First-principles data

formula	symmetry	method	volume [Å³/atom]
Ti3VAl2N2	P3m1, #156	DFT-r2SCAN	12.7